When the reaction Ru(EtCp)(dmpd)* → Ru(CH3C(CH)CHC(CH2)CH3)(EtCp)* + H* on Ru(10-15) precovered with 5.9 CO per nm² (1.69 nm² cell, dmpd: 2,4-dimethylpentadienyl) is calculated with harmonic transition-state theory on RPBE//rev-vdW-DF2 (remark: the barrier may be too high, as the path starts above the reactants' lowest state; may be too fast, as any rise to the separated fragments isn't counted; the reactant is unbound in this method, so this means little), the log10 of the forward rate constant in s⁻¹ (200 °C) is 13.0, the log10 of the forward rate constant in s⁻¹ (300 °C) is 13.1 and the log10 of the forward rate constant in s⁻¹ (400 °C) is 13.1.
When the reaction CH3CH2I* → CH2CH2I* + H* on Mo(110) precovered with 1.8 CH2CHCHCH2 per nm² (1.12 nm² cell) is calculated with harmonic transition-state theory on optB88-vdW//rev-vdW-DF2 (remark: the same calculation in rev-vdW-DF2 missed its lab check on clean surfaces' barriers; the layer has a lower arrangement that the search missed; the saddle is mainly another motion than the bond's breaking; further bonds break past the saddle), the log10 of the forward rate constant in s⁻¹ (200 °C) is 11.9, the log10 of the forward rate constant in s⁻¹ (300 °C) is 12.1 and the log10 of the forward rate constant in s⁻¹ (400 °C) is 12.3.
When the reaction HCOOH* → CHOH* + O* on Rh(111) precovered with 1.3 (Cp) per nm² (1.57 nm² cell) is calculated with harmonic transition-state theory on RPBE//rev-vdW-DF2, the log10 of the forward rate constant in s⁻¹ (200 °C) is -1.0, the log10 of the forward rate constant in s⁻¹ (300 °C) is 1.2, the log10 of the forward rate constant in s⁻¹ (400 °C) is 2.8 and the log10 of the backward rate constant in s⁻¹ (300 °C, per site at unit coverages) is 5.9.
When dissociation of adsorbed AlF3 into AlF2* and F* on Al-terminated ZrAl3(110) (D0₂₃ structure) is calculated with harmonic transition-state theory on rev-vdW-DF2 (remark: this method missed its lab check on barriers), the log10 of the forward rate constant in s⁻¹ (200 °C) is 7.6, the log10 of the forward rate constant in s⁻¹ (300 °C) is 8.6, the log10 of the forward rate constant in s⁻¹ (400 °C) is 9.3, the log10 of the backward rate constant in s⁻¹ (300 °C, per site at unit coverages) is 10.6 and the log10 of the reaction probability per collision from the gas (300 °C) is 0.0.
We ran harmonic transition-state theory on rev-vdW-DF2 on the surface reaction SiFN(CH3)2_ads → SiN(CH3)2_ads + F_ads on NiSi(010) terminated by both Ni and Si atoms (axis convention b < a < c) (remark: this method missed its lab check on barriers) and found that its log10 of the forward rate constant in s⁻¹ (200 °C) is 4.0, its log10 of the forward rate constant in s⁻¹ (300 °C) is 5.8, its log10 of the forward rate constant in s⁻¹ (400 °C) is 7.1 and its log10 of the backward rate constant in s⁻¹ (300 °C, per site at unit coverages) is 6.4.
When the reaction CHC(O)CC(O)O* + O* → CC(O)CC(O)O* + OH* on Ir(100) is calculated with harmonic transition-state theory on RPBE//rev-vdW-DF2 (remark: a lower minimum lies just before the saddle), the log10 of the forward rate constant in s⁻¹ (200 °C, per site at unit coverages) is 6.0, the log10 of the forward rate constant in s⁻¹ (300 °C, per site at unit coverages) is 7.2 and the log10 of the forward rate constant in s⁻¹ (400 °C, per site at unit coverages) is 8.1.
When the surface reaction Mo(PF3)5* → Mo(PF3)4* + PF3* on tetragonal MoSi2(110) (Mo/Si termination) is calculated with harmonic transition-state theory on r²SCAN+rVV10//rev-vdW-DF2 (remark: the same calculation in rev-vdW-DF2 missed its lab check on barriers; only an estimate, as no saddle converged), the log10 of the forward rate constant in s⁻¹ (200 °C) is 10.3, the log10 of the forward rate constant in s⁻¹ (300 °C) is 10.7, the log10 of the forward rate constant in s⁻¹ (400 °C) is 10.9 and the log10 of the backward rate constant in s⁻¹ (300 °C, per site at unit coverages) is -9.5.
When the reaction Ti(cyclo[CCHCHCHCH])* → Ti* + cyclo[CCHCHCHCH]* on Si/Ti-terminated Ti5Si3(0001) is calculated with harmonic transition-state theory on rev-vdW-DF2 (remark: this method missed its lab check on barriers; the program warned about an electronic state; the saddle has no imaginary mode on a rigid slab), the log10 of the forward rate constant in s⁻¹ (200 °C) is 4.6, the log10 of the forward rate constant in s⁻¹ (300 °C) is 6.0, the log10 of the forward rate constant in s⁻¹ (400 °C) is 6.9 and the log10 of the backward rate constant in s⁻¹ (300 °C, per site at unit coverages) is 8.7.
When the surface dissociation step CHCHCC* + * → CCHCC* + H* on Al/Ru-terminated RuAl(110) is calculated with harmonic transition-state theory on optB88-vdW//rev-vdW-DF2 (remark: the same calculation in rev-vdW-DF2 missed its lab check on barriers), the log10 of the forward rate constant in s⁻¹ (200 °C) is 5.7, the log10 of the forward rate constant in s⁻¹ (300 °C) is 7.0, the log10 of the forward rate constant in s⁻¹ (400 °C) is 8.0 and the log10 of the backward rate constant in s⁻¹ (300 °C, per site at unit coverages) is 6.9.
When the reaction CoCp(CO)2* → Co(cyclo[CCHCHCHCH])(CO)2* + H* on Co/Si-terminated CoSi(100) precovered with 5.1 I per nm² (supercell area of 1.56 nm²) is calculated with harmonic transition-state theory on r²SCAN+rVV10//rev-vdW-DF2 (remark: the same calculation in rev-vdW-DF2 missed its lab check on clean surfaces' barriers; the barrier may be too high, as the path starts above the reactants' lowest state; the slab's lower magnetic state isn't used; may be too fast, as any rise to the separated fragments isn't counted), the log10 of the forward rate constant in s⁻¹ (200 °C) is 7.9, the log10 of the forward rate constant in s⁻¹ (300 °C) is 8.7, the log10 of the forward rate constant in s⁻¹ (400 °C) is 9.4 and the log10 of the reaction probability per collision from the gas (300 °C, if the layer doesn't block it) is -5.4.
We ran harmonic transition-state theory on RPBE//rev-vdW-DF2 on the CH4* → CH3* + H* step on a η2-CuAl(001) slab with Al/Cu termination, Miller indices referred to axes b < c < a and found that its log10 of the forward rate constant in s⁻¹ (200 °C) is -5.4, its log10 of the forward rate constant in s⁻¹ (300 °C) is -2.7, its log10 of the forward rate constant in s⁻¹ (400 °C) is -0.8, its log10 of the backward rate constant in s⁻¹ (300 °C, per site at unit coverages) is -0.3 and its log10 of the reaction probability per collision from the gas (300 °C) is -15.5.
We ran harmonic transition-state theory on optB88-vdW//rev-vdW-DF2 on SiH3Cl* scission to SiH3* + Cl* on Si-terminated RhSi (011) (MnP structure type, axis convention b < a < c) precovered by 10.1 F nm⁻² (supercell area of 1.58 nm²) (remark: the same calculation in rev-vdW-DF2 missed its lab check on clean surfaces' barriers; the surface itself rearranges; the layer rearranges into a lower form than its reference; an adsorbed state may be short-lived; the layer has a lower arrangement that the search missed; the barrier may be too high, as the path starts above the reactants' lowest state; counts from the reactant's rearranged layer; the top may be too high, as its layer is in a higher form than the reactant's; may include a further rebuilding of the surface; a lower path, on which other bonds change too, may exist; DFT didn't follow the whole path) and found that its log10 of the forward rate constant in s⁻¹ (200 °C) is -23.5, its log10 of the forward rate constant in s⁻¹ (300 °C) is -17.3 and its log10 of the forward rate constant in s⁻¹ (400 °C) is -12.8.
When the reaction Ti(CH3)2Cp2* + H* → Ti(CH3)Cp2* + CH4* on Si-terminated C49-TiSi2(021) (axes a < c < b) is calculated with harmonic transition-state theory on RPBE//rev-vdW-DF2 (remark: the saddle is only one stage's, and another may be higher; the barrier may be far too high, as the path may not begin at the reactant's lowest pose; DFT didn't follow the whole path), the log10 of the forward rate constant in s⁻¹ (200 °C, per site at unit coverages) is 4.4, the log10 of the forward rate constant in s⁻¹ (300 °C, per site at unit coverages) is 6.1, the log10 of the forward rate constant in s⁻¹ (400 °C, per site at unit coverages) is 7.3 and the log10 of the backward rate constant in s⁻¹ (300 °C, per site at unit coverages) is -1.0.
When Al(CH3)2Cl* → Al(CH3)Cl* + CH3* on CH2CHCH2-precovered (3.0 nm⁻²) Al/Rh-terminated RhAl(110) (supercell area of 1.01 nm²) is calculated with harmonic transition-state theory on r²SCAN+rVV10//rev-vdW-DF2 (remark: the same calculation in rev-vdW-DF2 missed its lab check on clean surfaces' barriers; the barrier may be too high, as the path starts above the reactants' lowest state; may be too fast, as any rise to the separated fragments isn't counted), the log10 of the forward rate constant in s⁻¹ (200 °C) is 1.0, the log10 of the forward rate constant in s⁻¹ (300 °C) is 2.9, the log10 of the forward rate constant in s⁻¹ (400 °C) is 4.3 and the log10 of the reaction probability per collision from the gas (300 °C, if the layer doesn't block it) is -1.0.
When the reaction Ti(CH3)Cl3* + AlI2* → Ti(CH3)Cl2* + AlClI2* on the Al-terminated Al3Ti(110) surface is calculated with harmonic transition-state theory on RPBE//rev-vdW-DF2, the log10 of the forward rate constant in s⁻¹ (200 °C, per site at unit coverages) is 7.4, the log10 of the forward rate constant in s⁻¹ (300 °C, per site at unit coverages) is 8.3, the log10 of the forward rate constant in s⁻¹ (400 °C, per site at unit coverages) is 9.0 and the log10 of the backward rate constant in s⁻¹ (300 °C, per site at unit coverages) is 9.6.
We ran harmonic transition-state theory on r²SCAN+rVV10//rev-vdW-DF2 on Nb(CH3)3Cl2* dissociation to Nb(CH3)3Cl* + Cl* on the (10-12) face of Si-terminated NbSi2 carrying 6.5 CH3 per nm² (supercell area of 1.53 nm²) (remark: the same calculation in rev-vdW-DF2 missed its lab check on clean surfaces' barriers; the surface itself rearranges; the barrier may be far too high, as the path may not begin at the reactant's lowest pose; the layer rearranges into a higher form than its reference, and a lower one may exist; may include a further rebuilding of the surface; no saddle was found on the path; may be too fast, as any rise to the separated fragments isn't counted) and found that its log10 of the forward rate constant in s⁻¹ (200 °C) is -11.6, its log10 of the forward rate constant in s⁻¹ (300 °C) is -8.0 and its log10 of the forward rate constant in s⁻¹ (400 °C) is -5.4.
When the reaction CH3CH(CH3)NCHCNCH(CH3)CH3* → CH3CH(CH3)NCHCNC(CH3)CH3* + H* on Co/Si-terminated CoSi2(110) is calculated with harmonic transition-state theory on optB88-vdW//rev-vdW-DF2 (remark: the same calculation in rev-vdW-DF2 missed its lab check on barriers), the log10 of the forward rate constant in s⁻¹ (200 °C) is 2.2, the log10 of the forward rate constant in s⁻¹ (300 °C) is 4.0, the log10 of the forward rate constant in s⁻¹ (400 °C) is 5.3 and the log10 of the backward rate constant in s⁻¹ (300 °C, per site at unit coverages) is 7.1.
We ran harmonic transition-state theory on r²SCAN+rVV10//rev-vdW-DF2 on the elementary step Hf(NH2)I3* → HfI3* + NH2* on HfN(100) with mixed Hf/N termination (remark: the same calculation in rev-vdW-DF2 missed its lab check on barriers) and found that its log10 of the forward rate constant in s⁻¹ (200 °C) is -2.7, its log10 of the forward rate constant in s⁻¹ (300 °C) is 0.0, its log10 of the forward rate constant in s⁻¹ (400 °C) is 2.0 and its log10 of the backward rate constant in s⁻¹ (300 °C, per site at unit coverages) is 10.3.
We ran harmonic transition-state theory on r²SCAN+rVV10//rev-vdW-DF2 on the reaction Cu(Me-amd)* → Cu* + Me-amd* on Al-terminated θ-CuAl2(001) precovered with 2.7 CH3CH(CH2)CH3 per nm² (1.46 nm² cell, Me-amd: N,N'-dimethylacetamidinate) (remark: the same calculation in rev-vdW-DF2 missed its lab check on clean surfaces' barriers; the surface itself rearranges; the saddle has no imaginary mode on a rigid slab; the search may have missed a lower arrangement of the layer; may be too fast, as any rise to the separated fragments isn't counted) and found that its log10 of the forward rate constant in s⁻¹ (200 °C) is 10.9, its log10 of the forward rate constant in s⁻¹ (300 °C) is 11.1 and its log10 of the forward rate constant in s⁻¹ (400 °C) is 11.3.
When the reaction CH2C(O)CHC(CH)O* → CH2C(O)CHCO* + CH* on Pt(111) is calculated with harmonic transition-state theory on r²SCAN+rVV10//rev-vdW-DF2 (remark: the same calculation in rev-vdW-DF2 missed its lab check on barriers), the log10 of the forward rate constant in s⁻¹ (200 °C) is 5.1, the log10 of the forward rate constant in s⁻¹ (300 °C) is 6.5, the log10 of the forward rate constant in s⁻¹ (400 °C) is 7.5 and the log10 of the backward rate constant in s⁻¹ (300 °C, per site at unit coverages) is -1.4.
We ran harmonic transition-state theory on rev-vdW-DF2 on the reaction H2* + Br* → HBr* + H* on Si-terminated Mo5Si3(110) (remark: this method missed its lab check on barriers; DFT didn't follow the whole path) and found that its log10 of the forward rate constant in s⁻¹ (200 °C, per site at unit coverages) is -5.9, its log10 of the forward rate constant in s⁻¹ (300 °C, per site at unit coverages) is -3.2, its log10 of the forward rate constant in s⁻¹ (400 °C, per site at unit coverages) is -1.4 and its log10 of the backward rate constant in s⁻¹ (300 °C, per site at unit coverages) is 7.7.
When SiCl3N(CH3)2* decomposition to N(CH3)2* and SiCl3* over the Si-terminated (210) facet of HfSi (lattice parameters ordered b < c < a) is calculated with harmonic transition-state theory on RPBE//rev-vdW-DF2 (remark: only an estimate, as no saddle converged; further bonds break past the saddle; the reactant is unbound in this method, so this means little), the log10 of the forward rate constant in s⁻¹ (200 °C) is 9.2, the log10 of the forward rate constant in s⁻¹ (300 °C) is 9.7 and the log10 of the forward rate constant in s⁻¹ (400 °C) is 10.1.